| Formula | Symmetry | Case | Functional | Remark | Average DOS within approximately ±0.2 eV of the Fermi level [states/eV per atom] |
|---|---|---|---|---|---|
| Ca2Pd4InSn | - | slab model of the (10-10) surface, ~8 Å thick, outermost Ca replaced by Sr | HSE12s | doubtful | 0.412 |
| (100)-oriented RuCu5 surface | No. 12 | film thickness 15.4 Å | rMS-RPBEl | - | 0.557 |